Relaxed structures from a DFT study of the reaction InMe3 → InMe2* + Me* (dissociative adsorption) on bare InAs(110)

They can include metastable forms and reference structures, such as a clean host or a free molecule. Learned potentials proposed many of the starting structures, and made any amorphous part.

A slab (As30C3H9In31), relaxed in r2SCAN+rVV10 with the first 24 atoms held:
73
Lattice="12.9027 0 0 0 12.1648 0 0 0 27.5" pbc="T T F"
As 2.15 1.718 6.001
As 6.451 1.719 6
As 10.752 1.718 6.001
As 2.151 7.801 6
As 6.451 7.801 6
As 10.752 7.801 6
In 0 0.429 6.723
In 4.301 0.43 6.723
In 8.601 0.43 6.723
In 0 6.512 6.723
In 4.301 6.512 6.723
In 8.602 6.512 6.723
In 2.15 3.001 8.326
In 6.451 3 8.326
In 10.753 3.001 8.326
In 2.151 9.083 8.326
In 6.451 9.083 8.326
In 10.752 9.083 8.326
As 0 4.536 8.421
As 4.301 4.535 8.42
As 8.602 4.535 8.42
As 0 10.617 8.421
As 4.301 10.618 8.421
As 8.602 10.618 8.421
In 0.009 0 10.559
In 8.592 0 10.559
As 10.752 1.54 10.558
As 2.155 1.551 10.567
As 6.446 1.551 10.566
In 0.002 6.089 10.56
In 4.301 6.067 10.572
In 8.599 6.087 10.559
As 2.158 7.627 10.563
As 6.444 7.627 10.563
As 10.751 7.633 10.557
In 4.3 12.153 10.571
In 10.753 3.056 12.742
As 4.3 4.534 12.729
As 0.004 4.574 12.706
As 8.597 4.573 12.707
As 0.006 10.584 12.676
As 4.301 10.603 12.71
As 8.595 10.585 12.676
In 2.132 3.018 12.792
In 6.467 3.018 12.792
In 2.156 9.048 12.819
In 6.446 9.048 12.818
In 10.752 9.05 12.813
In 0.097 0.36 14.381
In 4.3 0.422 14.391
In 8.502 0.362 14.382
In 4.301 6.509 14.439
In 0.004 6.433 14.575
In 8.599 6.435 14.572
As 10.752 1.567 14.963
As 2.162 1.73 15.135
As 6.437 1.731 15.135
As 10.753 7.824 15.12
As 2.16 7.802 15.154
As 6.443 7.801 15.154
H 12.683 4.257 15.642
H 8.827 4.263 15.653
C 9.014 4.531 16.698
C 12.493 4.541 16.683
H 9.404 5.545 16.828
H 12.084 5.549 16.798
In 10.758 3.244 17.214
H 0.507 4.432 17.259
H 8.096 4.4 17.269
H 9.902 1.197 18.816
H 11.676 1.213 18.797
C 10.784 1.836 18.856
H 10.79 2.365 19.81

A slab (As30C3H9In31), relaxed in r2SCAN+rVV10 with the first 24 atoms held:
73
Lattice="12.9027 0 0 0 12.1648 0 0 0 27.5" pbc="T T F"
As 2.15 1.718 6.001
As 6.451 1.719 6
As 10.752 1.718 6.001
As 2.151 7.801 6
As 6.451 7.801 6
As 10.752 7.801 6
In 0 0.429 6.723
In 4.301 0.43 6.723
In 8.601 0.43 6.723
In 0 6.512 6.723
In 4.301 6.512 6.723
In 8.602 6.512 6.723
In 2.15 3.001 8.326
In 6.451 3 8.326
In 10.753 3.001 8.326
In 2.151 9.083 8.326
In 6.451 9.083 8.326
In 10.752 9.083 8.326
As 0 4.536 8.421
As 4.301 4.535 8.42
As 8.602 4.535 8.42
As 0 10.617 8.421
As 4.301 10.618 8.421
As 8.602 10.618 8.421
In 4.287 0.007 10.553
In 8.614 -0.001 10.559
As 6.453 1.539 10.559
As 2.143 1.558 10.571
As 10.758 1.552 10.568
In 0 6.066 10.575
In 4.301 6.079 10.568
In 8.607 6.086 10.559
As 2.145 7.621 10.561
As 6.452 7.628 10.554
As 10.761 7.626 10.562
In 0 12.155 10.569
In 6.471 3.06 12.737
As -0.001 4.533 12.734
As 4.306 4.569 12.729
As 8.613 4.595 12.709
As 4.292 10.583 12.659
As 8.609 10.579 12.674
As 12.892 10.601 12.705
In 2.167 3.019 12.802
In 10.727 3.024 12.79
In 10.753 9.033 12.826
In 2.138 9.056 12.806
In 6.45 9.051 12.804
In 4.194 0.346 14.373
In 0 0.416 14.389
In 8.703 0.351 14.383
In 0.001 6.51 14.442
In 4.311 6.487 14.532
In 8.608 6.409 14.642
As 6.447 1.55 14.954
As 2.137 1.719 15.139
As 10.765 1.726 15.13
As 2.143 7.811 15.145
As 6.452 7.854 15.121
As 10.768 7.804 15.168
H 7.442 4.682 15.527
H 4.403 4.229 15.777
H 8.989 4.138 16.351
C 8.015 4.61 16.451
C 4.64 4.413 16.831
H 4.946 5.45 17.001
H 7.969 5.483 17.1
In 6.422 3.177 17.226
H 3.75 4.197 17.42
H 7.82 1.321 18.645
C 6.889 1.845 18.861
H 6.092 1.114 18.994
H 7.009 2.408 19.787

A slab (As30C3H9In31), relaxed in r2SCAN+rVV10 with the first 24 atoms held:
73
Lattice="12.9027 0 0 0 12.1648 0 0 0 27.5" pbc="T T F"
As 2.15 1.718 6.001
As 6.451 1.719 6
As 10.752 1.718 6.001
As 2.151 7.801 6
As 6.451 7.801 6
As 10.752 7.801 6
In 0 0.429 6.723
In 4.301 0.43 6.723
In 8.601 0.43 6.723
In 0 6.512 6.723
In 4.301 6.512 6.723
In 8.602 6.512 6.723
In 2.15 3.001 8.326
In 6.451 3 8.326
In 10.753 3.001 8.326
In 2.151 9.083 8.326
In 6.451 9.083 8.326
In 10.752 9.083 8.326
As 0 4.536 8.421
As 4.301 4.535 8.42
As 8.602 4.535 8.42
As 0 10.617 8.421
As 4.301 10.618 8.421
As 8.602 10.618 8.421
In 8.617 0.013 10.547
In 4.284 0.007 10.551
As 6.45 1.541 10.558
As 2.142 1.558 10.57
As 10.76 1.565 10.575
In 0.002 6.058 10.579
In 4.294 6.075 10.571
In 8.602 6.072 10.577
As 2.141 7.617 10.553
As 6.451 7.621 10.552
As 10.76 7.614 10.557
In -0.001 12.159 10.568
As 4.285 10.561 12.646
As 8.601 10.562 12.629
In 6.407 3.102 12.705
As 0.025 10.597 12.695
In 2.2 3.043 12.785
In 10.746 3.034 12.803
As 0.011 4.542 12.752
As 4.285 4.642 12.752
As 8.597 4.574 12.762
In 2.155 9.001 12.824
In 6.434 9.026 12.811
In 10.773 9.064 12.789
In 8.757 0.314 14.335
In 4.155 0.305 14.367
In 0.008 0.405 14.38
In 0.011 6.533 14.455
In 8.565 6.57 14.484
As 6.456 1.475 14.857
In 4.281 6.318 14.853
As 2.138 1.724 15.128
As 10.774 1.711 15.137
As 10.756 7.827 15.133
As 6.43 7.877 15.141
As 2.138 7.828 15.173
H 5.703 4.484 15.771
H 8.649 4.151 16.041
C 4.804 4.721 16.348
H 4.058 3.928 16.354
C 8.273 4.175 17.067
In 6.536 2.881 17.154
H 5.005 5.167 17.32
H 7.969 5.189 17.338
H 9.077 3.853 17.728
H 4.383 1.644 18.222
C 5.357 1.88 18.649
H 5.846 0.956 18.957
H 5.222 2.52 19.52

A slab (As30C3H9In31), relaxed in r2SCAN+rVV10 with the first 24 atoms held:
73
Lattice="12.9027 0 0 0 12.1648 0 0 0 27.5" pbc="T T F"
As 2.15 1.718 6.001
As 6.451 1.719 6
As 10.752 1.718 6.001
As 2.15 7.801 6
As 6.451 7.801 6
As 10.752 7.801 6
In 0 0.429 6.724
In 4.301 0.43 6.723
In 8.601 0.43 6.723
In 0 6.512 6.722
In 4.301 6.512 6.723
In 8.602 6.512 6.723
In 2.15 3.001 8.326
In 6.451 3 8.326
In 10.753 3.001 8.326
In 2.151 9.083 8.326
In 6.451 9.083 8.326
In 10.752 9.083 8.326
As 0 4.536 8.421
As 4.301 4.535 8.42
As 8.602 4.535 8.42
As 0 10.617 8.421
As 4.301 10.618 8.421
As 8.602 10.618 8.421
In 4.286 0.012 10.549
In 8.618 0.006 10.553
As 6.453 1.54 10.556
As 2.142 1.562 10.573
As 10.761 1.556 10.569
In 4.301 6.075 10.576
In 8.607 6.077 10.571
In 12.9 6.06 10.578
As 2.143 7.615 10.557
As 6.453 7.624 10.555
As 10.76 7.619 10.554
In 0 12.157 10.568
As 4.304 10.559 12.632
In 6.496 3.103 12.701
As 8.615 10.567 12.655
As 12.878 10.596 12.696
In 2.155 3.032 12.8
In 10.705 3.047 12.779
As 12.892 4.545 12.751
As 4.304 4.569 12.755
As 8.618 4.643 12.751
In 6.472 9.023 12.821
In 10.744 9.005 12.825
In 2.131 9.062 12.791
In 4.145 0.312 14.333
In 8.752 0.318 14.371
In 12.894 0.406 14.378
In 12.89 6.536 14.456
In 4.333 6.554 14.485
As 6.443 1.48 14.855
In 8.625 6.313 14.858
As 2.128 1.711 15.134
As 10.77 1.734 15.126
As 2.148 7.824 15.134
As 6.469 7.861 15.144
As 10.762 7.831 15.173
H 7.287 4.397 15.733
H 4.171 4.102 16.048
H 8.912 3.962 16.441
C 8.129 4.713 16.357
C 4.642 4.241 17.024
In 6.343 2.899 17.142
H 5.015 5.262 17.131
H 7.84 5.178 17.299
H 3.894 4.054 17.794
H 8.462 1.657 18.265
C 7.471 1.876 18.661
H 6.978 0.941 18.924
H 7.567 2.494 19.553

A slab (As30C3H9In31), relaxed in r2SCAN+rVV10 with the first 24 atoms held:
73
Lattice="12.9027 0 0 0 12.1648 0 0 0 27.5" pbc="T T F"
As 2.15 1.718 6.001
As 6.451 1.719 6
As 10.752 1.718 6.001
As 2.151 7.801 6
As 6.451 7.801 6
As 10.752 7.801 6
In 0 0.429 6.723
In 4.301 0.43 6.723
In 8.601 0.43 6.723
In 0 6.512 6.723
In 4.301 6.512 6.723
In 8.602 6.512 6.723
In 2.15 3.001 8.326
In 6.451 3 8.326
In 10.753 3.001 8.326
In 2.151 9.083 8.326
In 6.451 9.083 8.326
In 10.752 9.083 8.326
As 0 4.536 8.421
As 4.301 4.535 8.42
As 8.602 4.535 8.42
As 0 10.617 8.421
As 4.301 10.618 8.421
As 8.602 10.618 8.421
In 8.597 0.021 10.526
As 6.422 7.61 10.546
As 10.781 7.607 10.542
In 0.009 0.003 10.57
As 2.153 1.552 10.56
As 6.442 1.553 10.566
As 10.754 1.552 10.569
In 0.02 6.054 10.578
In 4.279 6.059 10.573
In 8.6 6.097 10.554
As 2.147 7.641 10.579
In 4.292 12.155 10.592
As 8.582 10.431 12.508
As 0.026 4.502 12.726
As 4.296 4.52 12.736
As 8.593 4.602 12.716
As 0.011 10.659 12.737
In 2.18 2.929 12.835
In 6.477 3.033 12.779
In 10.718 3.057 12.767
In 2.199 9.137 12.799
In 6.32 9.07 12.767
In 10.817 9.052 12.768
As 4.292 10.74 12.788
In 8.594 0.183 14.166
In 0.009 6.512 14.383
In 4.29 6.521 14.411
In 8.6 6.568 14.45
In 0.076 0.431 14.499
In 4.195 0.015 15.048
As 6.518 1.536 14.957
As 10.629 1.579 15.002
As 2.142 7.814 15.113
As 6.424 7.843 15.113
As 10.785 7.838 15.113
As 2.174 1.763 15.192
H 9.465 4.753 16.053
H 7.661 4.921 16.202
In 8.411 2.395 16.739
C 8.582 4.561 16.668
H 3.641 10.169 16.82
H 5.395 10.454 16.799
C 4.417 10.935 16.813
H 8.709 5.036 17.64
H 4.324 11.558 17.703
H 8.648 12.102 17.882
C 8.547 0.931 18.318
H 7.639 0.96 18.921
H 9.41 1.134 18.951

A slab (As30C3H9In31), relaxed in r2SCAN+rVV10 with the first 24 atoms held:
73
Lattice="12.9027 0 0 0 12.1648 0 0 0 27.5" pbc="T T F"
As 2.15 1.718 6.001
As 6.451 1.719 6
As 10.752 1.718 6.001
As 2.151 7.801 6
As 6.451 7.801 6
As 10.752 7.801 6
In 0 0.429 6.723
In 4.301 0.43 6.723
In 8.601 0.43 6.723
In 0 6.512 6.723
In 4.301 6.512 6.723
In 8.602 6.512 6.723
In 2.15 3.001 8.326
In 6.451 3 8.326
In 10.753 3.001 8.326
In 2.151 9.083 8.326
In 6.451 9.083 8.326
In 10.752 9.083 8.326
As 0 4.536 8.421
As 4.301 4.535 8.42
As 8.602 4.535 8.42
As 0 10.617 8.421
As 4.301 10.618 8.421
As 8.602 10.618 8.421
As 6.445 1.491 10.508
As 2.148 1.538 10.554
As 10.756 1.542 10.565
In 0 6.078 10.565
In 4.295 6.094 10.556
In 8.602 6.093 10.558
As 2.142 7.637 10.562
As 6.45 7.645 10.577
As 10.756 7.637 10.566
In 4.274 12.13 10.596
In 8.62 12.142 10.574
In 0.002 12.151 10.574
In 6.424 3.008 12.647
As 0.039 4.516 12.692
As 4.282 4.534 12.691
As 8.597 4.522 12.685
As 0.013 10.623 12.729
As 8.586 10.604 12.727
In 2.179 2.93 12.816
In 10.772 3.023 12.779
In 2.19 9.1 12.79
In 6.386 9.099 12.824
In 10.762 9.094 12.8
As 4.289 10.688 12.774
In 0.039 0.443 14.423
In 8.74 0.43 14.39
In 0.005 6.494 14.378
In 4.282 6.497 14.412
In 8.618 6.502 14.381
As 6.393 1.499 14.836
In 4.09 12.151 14.992
As 10.805 1.764 15.136
As 2.139 7.794 15.113
As 6.456 7.754 15.127
As 10.761 7.786 15.111
As 2.141 1.753 15.158
H 3.867 4.254 16.153
H 9.256 4.252 16.158
In 6.557 3.666 16.286
H 5.385 10.431 16.685
H 3.635 10.153 16.806
C 4.411 10.917 16.752
C 4.623 4.404 16.928
C 8.488 4.413 16.917
H 4.674 5.451 17.232
H 8.43 5.466 17.199
H 4.371 11.541 17.645
H 4.302 3.813 17.79
H 8.791 3.842 17.798

A slab (As30C3H9In31), relaxed in r2SCAN+rVV10 with the first 24 atoms held:
73
Lattice="12.9027 0 0 0 12.1648 0 0 0 27.5" pbc="T T F"
As 2.15 1.718 6.001
As 6.451 1.719 6
As 10.752 1.718 6.001
As 2.151 7.801 6
As 6.451 7.801 6
As 10.752 7.801 6
In 0 0.429 6.723
In 4.301 0.43 6.723
In 8.601 0.43 6.723
In 0 6.512 6.723
In 4.301 6.512 6.723
In 8.602 6.512 6.723
In 2.15 3.001 8.326
In 6.451 3 8.326
In 10.753 3.001 8.326
In 2.151 9.083 8.326
In 6.451 9.083 8.326
In 10.752 9.083 8.326
As 0 4.536 8.421
As 4.301 4.535 8.42
As 8.602 4.535 8.42
As 0 10.617 8.421
As 4.301 10.618 8.421
As 8.602 10.618 8.421
As 6.448 1.493 10.509
As 2.152 1.538 10.554
As 10.759 1.541 10.565
In 0.003 6.077 10.565
In 4.297 6.09 10.558
In 8.604 6.092 10.558
As 2.146 7.635 10.562
As 6.451 7.643 10.576
As 10.759 7.635 10.563
In 4.277 12.129 10.598
In 8.621 12.143 10.573
In 0.007 12.15 10.574
In 6.435 3.014 12.645
As 0.045 4.519 12.695
As 4.287 4.531 12.697
As 8.605 4.527 12.687
As 0.016 10.621 12.728
As 8.589 10.599 12.723
In 2.182 2.928 12.816
In 10.78 3.025 12.777
In 2.195 9.097 12.791
In 6.386 9.097 12.821
In 10.765 9.092 12.795
As 4.292 10.688 12.778
In 0.04 0.441 14.42
In 8.748 0.423 14.385
In 0.01 6.496 14.382
In 4.284 6.495 14.415
In 8.619 6.506 14.385
As 6.401 1.495 14.826
In 4.1 12.153 14.996
As 10.807 1.763 15.135
As 2.144 7.798 15.119
As 6.456 7.759 15.128
As 10.765 7.789 15.11
As 2.142 1.747 15.156
H 9.242 4.271 16.133
H 3.846 4.144 16.226
In 6.56 3.646 16.297
H 5.399 10.456 16.71
C 4.432 10.954 16.778
C 8.491 4.405 16.914
H 3.648 10.202 16.866
C 4.629 4.378 16.951
H 4.667 5.449 17.156
H 8.423 5.45 17.219
H 4.413 11.603 17.654
H 8.826 3.819 17.774
H 4.367 3.865 17.88

A slab (As30C3H9In31), relaxed in r2SCAN+rVV10 with the first 24 atoms held:
73
Lattice="12.9027 0 0 0 12.1648 0 0 0 27.5" pbc="T T F"
As 2.15 1.718 6.001
As 6.451 1.719 6
As 10.752 1.718 6.001
As 2.15 7.801 6
As 6.451 7.801 6
As 10.752 7.801 6
In 0 0.429 6.724
In 4.301 0.43 6.723
In 8.601 0.43 6.723
In 0 6.512 6.722
In 4.301 6.512 6.723
In 8.602 6.512 6.723
In 2.15 3.001 8.326
In 6.451 3 8.326
In 10.753 3.001 8.326
In 2.151 9.083 8.326
In 6.451 9.083 8.326
In 10.752 9.083 8.326
As 0 4.536 8.421
As 4.301 4.535 8.42
As 8.602 4.535 8.42
As 0 10.617 8.421
As 4.301 10.618 8.421
As 8.602 10.618 8.421
As 6.448 1.495 10.511
As 2.151 1.538 10.552
As 10.759 1.539 10.562
In 0.002 6.073 10.568
In 4.299 6.09 10.559
In 8.601 6.092 10.559
As 2.145 7.632 10.56
As 6.451 7.646 10.579
As 10.758 7.635 10.562
In 0.006 12.149 10.575
In 4.277 12.132 10.596
In 8.62 12.142 10.574
In 6.425 3.009 12.652
As 0.039 4.513 12.696
As 4.283 4.536 12.698
As 8.598 4.521 12.687
As 0.017 10.62 12.73
As 8.587 10.6 12.725
In 2.181 2.927 12.816
In 10.774 3.019 12.774
In 2.193 9.097 12.786
In 6.384 9.1 12.823
In 10.765 9.092 12.793
As 4.288 10.689 12.773
In 0.039 0.443 14.421
In 8.74 0.424 14.388
In 0.002 6.495 14.379
In 4.28 6.502 14.413
In 8.617 6.507 14.373
As 6.39 1.487 14.834
In 4.087 12.144 14.995
As 10.803 1.762 15.134
As 2.137 7.797 15.113
As 6.456 7.761 15.124
As 10.76 7.79 15.108
As 2.141 1.751 15.158
H 3.853 4.193 16.187
H 9.239 4.243 16.156
In 6.55 3.638 16.304
H 5.324 10.361 16.668
C 4.388 10.914 16.76
C 4.621 4.397 16.936
C 8.478 4.403 16.922
H 3.563 10.208 16.85
H 4.674 5.462 17.166
H 8.413 5.458 17.194
H 4.42 11.549 17.645
H 8.798 3.843 17.805
H 4.323 3.869 17.846
